DFT results

Within r2SCAN meta-GGA, BiZnO3 in R3 is found to have a 11 component of the elastic stiffness tensor in Voigt notation of 213 GPa, a 12 component of the elastic stiffness tensor in Voigt notation of 129 GPa, a 13 component of the elastic stiffness tensor in Voigt notation of 83.2 GPa, a 33 component of the elastic stiffness tensor in Voigt notation of 179 GPa, a 44 component of the elastic stiffness tensor in Voigt notation of 32.4 GPa and a 14 component of the elastic stiffness tensor in Voigt notation of 7.6 GPa.
Zr5AgSb3 in No. 193 was studied in r2SCAN meta-GGA, where its rms vibrational amplitude of zirconium along a single axis at T = 298 K equals 0.074 Å, its rms vibrational amplitude of silver along a single axis at T = 298 K equals 0.084 Å and its rms vibrational amplitude of antimony along a single axis at T = 298 K equals 0.073 Å.
Within r2SCAN meta-GGA, CaZnTi2O6 in No. 15 is found to have a largest phonon frequency in the Brillouin zone of 891 cm⁻¹, a maximum longitudinal phonon frequency at the Gamma point of 891 cm⁻¹, a ⟨ωph⟩ of 368 cm⁻¹, a Debye temperature θD from the average phonon frequency of 706 K, a largest phonon band gap of 53 cm⁻¹ and a vibrational energy at 0 K of 68.5 meV atom⁻¹.
Within r²SCAN+U, K2FeF4 in No. 139 is found to have an E_f of -2.84 eV per atom.
Ba2HfTe2S2 in No. 139 was studied in HSE06+SOC, where its intrinsic a-axis thermopower at 300 K equals -550 μV K⁻¹, its intrinsic a-axis thermopower at 600 K equals -328 μV K⁻¹, its intrinsic a-axis thermopower at 900 K equals -250 μV K⁻¹, its Sc (undoped, 300 K) equals 1079 μV K⁻¹, its Sc (undoped, 600 K) equals 654 μV K⁻¹ and its Sc (undoped, 900 K) equals 519 μV K⁻¹.
EuPS3 in No. 14 was studied in r2SCAN meta-GGA (remark: without LO-TO splitting), where its highest-frequency Γ mode without LO–TO splitting equals 601 cm⁻¹.
Within r2SCAN meta-GGA, RhAsS in Pca21 (at 600 K) is found to have a frequency at 50% cumulative lattice thermal conductivity of 89 cm⁻¹ and a frequency at 90% cumulative lattice thermal conductivity of 155 cm⁻¹.
MgFeP4O12 in C2/c was studied in HSE06 hybrid DFT, where its electronic dielectric constant equals 2.54, its refractive index equals 1.59, its birefringence equals 0.018, its below-bandgap Fresnel reflectance equals 0.052 and its αe equals 17.5 Å³ per formula unit.
Within r²SCAN+U, CeB2O4Cl in P-1 is found to have a B–O nearest-neighbor distance of 1.33 Å, a Ce–O nearest-neighbor distance of 2.38 Å and a B–Cl nearest-neighbor distance of 2.83 Å.
Within r²SCAN+U, K2MnF4 in I4/mmm is found to have an energy above the convex hull of 1 meV atom⁻¹ and a ρ_calc of 3.02 g/cc. Measurements on it find a density of 3 g/cm³ (K2NiF4 type, pycnometry).
Sr3Ga3SbSi2O14 in No. 150 was studied in r2SCAN meta-GGA (remark: signs depend on the cell's orientation), where its second-order nonlinear coefficient d11 equals -0.85 pm/V.
Within r2SCAN meta-GGA, Cu2MgSiSeS3 in No. 8 is found to have a largest phonon frequency in the Brillouin zone of 527 cm⁻¹, a maximum longitudinal phonon frequency at the Gamma point of 527 cm⁻¹, a ⟨ωph⟩ of 229 cm⁻¹, a Debye temperature θD from the average phonon frequency of 440 K, a largest phonon band gap of 70 cm⁻¹ and a vibrational energy at 0 K of 42.6 meV atom⁻¹.
MgO in No. 194 (T = 300 K) was studied in r2SCAN meta-GGA, where its a-axis κph within one 100 nm crystallite equals 21 W/m-K, its phonon thermal conductivity in the b direction inside one 100 nm grain equals 21 W/m-K and its lattice thermal conductivity along the c axis within a single 100 nm grain equals 11 W/m-K.
ordered Mg0.25Zn0.75S in No. 6 (T = 300 K) was studied in r2SCAN meta-GGA, where its phononic part of the thermal conductivity equals 16 W/m-K, its isotopically pure lattice thermal conductivity equals 17 W/m-K, its lattice contribution to the thermal conductivity with 100 nm grains equals 6.0 W/m-K, its phonon thermal diffusivity Dph equals 9.0 mm²/s, its CV per unit volume equals 1.82 MJ/(m³ K) and its anharmonic phonon linewidth as a percentage of phonon frequency (weighted by heat capacity) equals 1.5.
Within r²SCAN and r²SCAN+rVV10, Ca4BiNTe in No. 63 is found to have an electronic dielectric constant of 7.69, an ionic contribution to the dielectric constant of 9.56, a refractive index of 2.77, a birefringence of 0.101, a below-bandgap Fresnel reflectance of 0.221 and an αe of 30.2 Å³ per formula unit.
Within r²SCAN+rVV10, ordered Mg0.5Cd0.5Se in No. 26 is found to have a r.m.s. amplitude of vibration of selenium parallel to the a axis at 298 K of 0.127 Å, a u_rms(Se) along b at 298 K of 0.132 Å and a root-mean-square displacement of selenium along the c axis at 298 K of 0.131 Å.
YBi2ScO6 in No. 146 was studied in r2SCAN meta-GGA (remark: signs depend on the cell's orientation), where its piezoelectric coefficient e11 equals -0.55 C/m2, its piezoelectric coefficient e14 equals -0.50 C/m2, its piezoelectric coefficient e15 equals -2.32 C/m2, its piezoelectric coefficient e22 equals -1.80 C/m2, its piezoelectric coefficient e31 equals -3.32 C/m2 and its piezoelectric coefficient e33 equals -2.42 C/m2.
Ca2FeTaO6 in P21/c (at 300 K) was studied in r²SCAN+U, where its phononic part of the thermal conductivity equals 5.1 W/m-K, its isotopically pure lattice thermal conductivity equals 5.1 W/m-K, its lattice contribution to the thermal conductivity with 100 nm grains equals 3.8 W/m-K, its phonon thermal diffusivity Dph equals 1.8 mm²/s, its CV per unit volume equals 2.80 MJ/(m³ K) and its anharmonic phonon linewidth as a percentage of phonon frequency (weighted by heat capacity) equals 2.2.
BaMgTe2O7 in No. 40 was studied in r2SCAN meta-GGA, where its static εr equals 13.8.
Within r²SCAN+U, SrZnCoF6 in No. 163 (T = 300 K) is found to have a frequency at 50% cumulative lattice thermal conductivity of 51 cm⁻¹ and a frequency at 90% cumulative lattice thermal conductivity of 132 cm⁻¹.
SrCd2Sb2 in P-3m1 was studied in HSE06+SOC, where its undoped electrical conductivity over relaxation time at 300 K equals 0.00053 ×10¹⁸ per Ω m s, its undoped electrical conductivity over relaxation time at 600 K equals 0.076 ×10¹⁸ per Ω m s and its undoped electrical conductivity over relaxation time at 900 K equals 0.53 ×10¹⁸ per Ω m s.
Within r²SCAN+U+rVV10 and HSE06, CoMn2O6 in No. 12 is found to have a static εr of 13.3.
Ca4NiO6 in No. 167 (T = 600 K) was studied in r²SCAN+U, where its wavenumber below which modes carry 50% of the heat in a polycrystal with 100 nm grains equals 107 cm⁻¹ and its wavenumber below which modes carry 90% of the heat in a polycrystal with 100 nm grains equals 350 cm⁻¹.
Within r2SCAN meta-GGA, Sr2B2O5 in P21/c (at 600 K) is found to have a cubic force at classical thermal amplitudes (% of harmonic) of 20, a four-phonon scattering as a percentage of all scattering of heat-carrying phonons of 25 and a Wigner coherence term as a percentage of total κL of 39.
Within r²SCAN+SOC, TlInS2 in No. 166 (remark: The undoped crystal's own electrons and holes change the coefficient by 10 μV/K or more up to 10¹⁸ per cm³ at 900 K, and the second set's often at heavier doping and lower temperature too. Those values hang on the gap, and on giving electrons and holes the same relaxation time. r2SCAN usually makes a gap too narrow. HSE06 gives these bands a gap of 1.21 eV) is found to have an intrinsic Seebeck coefficient at 600 K with DOS scattering of -79 μV K⁻¹ and an intrinsic Seebeck coefficient at 900 K with DOS scattering of 0 μV K⁻¹.
Within HSE06+SOC, BiAs2S4 in P1 is found to have an intrinsic Seebeck coefficient at 900 K of -161 μV K⁻¹.
Within r2SCAN meta-GGA, RbSm(CO3)2 in C2/c is found to have a largest phonon frequency in the Brillouin zone of 1628 cm⁻¹, a maximum longitudinal phonon frequency at the Gamma point of 1625 cm⁻¹, a ⟨ωph⟩ of 518 cm⁻¹, a Debye temperature θD from the average phonon frequency of 993 K, a largest phonon band gap of 307 cm⁻¹ and a vibrational energy at 0 K of 96.3 meV atom⁻¹.
Within r²SCAN+SOC, holes in the valence band of Ba2ZrGeO6 in No. 225 is found to have a (PF/τ)_max (300 K) of 36 ×10¹⁰ W/(m K² s), a (PF/τ)_max (600 K) of 64 ×10¹⁰ W/(m K² s) and a (PF/τ)_max (900 K) of 77 ×10¹⁰ W/(m K² s).
Within r²SCAN+rVV10 and r²SCAN, InPSeS3 in P1 (remark: signs depend on the cell's orientation) is found to have a piezoelectric coefficient e11 of 0.03 C/m2, a piezoelectric coefficient e12 of -0.01 C/m2, a piezoelectric coefficient e13 of -0.01 C/m2, a piezoelectric coefficient e14 of -0.02 C/m2, a piezoelectric coefficient e15 of 0.00 C/m2 and a piezoelectric coefficient e16 of 0.01 C/m2.
Within r²SCAN+rVV10, CdIn2GeAs4 in No. 121 (T = 600 K) is found to have a lattice thermal conductivity κL in the a direction of 4.3 W/m-K, a lattice thermal conductivity along the b axis of 4.3 W/m-K and a lattice part of the thermal conductivity along c of 4.0 W/m-K.
Within r2SCAN meta-GGA, CsVO3 in Pbcm is found to have a mean onsite force constant of the cesium atoms of 35 N/m, a mean onsite force constant of the vanadium atoms of 798 N/m and a mean onsite force constant of the oxygen atoms of 250 N/m.
chalcopyrite LiAlTe2 (T = 300 K) was studied in r²SCAN+rVV10, where its lattice thermal conductivity κL in the a direction equals 5.6 W/m-K, its lattice thermal conductivity along the b axis equals 5.6 W/m-K and its lattice part of the thermal conductivity along c equals 7.6 W/m-K.